First-principles data

[rev-vdW-DF2] conversion of H₂O* + I* into HI* + OH* on the Si-terminated IrSi(011) slab (bulk cell with b < a < c) (remark: this method missed its lab check; a lower minimum lies just before the saddle; probably too high; no saddle, and the path may rise further): Ea along the proposed path (from separately adsorbed reactants) = 0.50 eV
[r²SCAN+rVV10//rev-vdW-DF2] surface reaction IrH(ads) + H(ads) → Ir(ads) + H₂(ads) on Ir(111) (remark: the same calculation in rev-vdW-DF2 missed its lab check; probably too high; no saddle, and the path may rise further; the top lies below the separated reactants or products): Ea along the proposed path (from separately adsorbed reactants) = 1.23 eV
[RPBE//rev-vdW-DF2] step ScBr* + H* → Sc* + HBr* on the Al/Sc-terminated Al₃Sc(111) surface (remark: no saddle, and the path may rise further): Ea along the proposed path (from separately adsorbed reactants) = 2.74 eV
[optB88-vdW//rev-vdW-DF2] reaction acac* + HI* → Hacac* + I* on Co(0001), Hacac: acetylacetone (enol), acac: acetylacetonate (remark: the same calculation in rev-vdW-DF2 missed its lab check; no saddle, as the path falls straight to the products): Ea along the proposed path (from separately adsorbed reactants) = 0.07 eV
[optB88-vdW//rev-vdW-DF2] reaction Ru(MeCp)* + O* → Ru(cyclo[C(CH2)CHCHCHCH])* + OH* on Ru(0001) (remark: the same calculation in rev-vdW-DF2 missed its lab check; no saddle was found on the path): Ea along the proposed path (from separately adsorbed reactants) = 1.53 eV
[rev-vdW-DF2] MoO₂I₂* + Si* → MoO₂I* + SiI* step on the (321) surface of Mo (remark: this method missed its lab check; no saddle, and the path may rise further; the top lies below the separated reactants or products): Ea along the proposed path (from separately adsorbed reactants) = 1.43 eV
[optB88-vdW//rev-vdW-DF2] the reaction AlH3* + CuI* → AlH3I* + Cu* on Cu(111) (remark: the same calculation in rev-vdW-DF2 missed its lab check; close to its periodic image, so may depend on the cell's size; the barrier may be too low, as DFT didn't follow the whole path; a lower minimum lies just before the saddle; no saddle was found on the path): Ea along the proposed path (from separately adsorbed reactants) = 0.32 eV
[RPBE//rev-vdW-DF2] RhCl₃* + Al* → RhCl₂* + AlCl* step on the (111) surface of Rh (remark: no saddle, as the path falls straight to the products; the top lies below the separated reactants or products): Ea along the proposed path (from separately adsorbed reactants) = -0.29 eV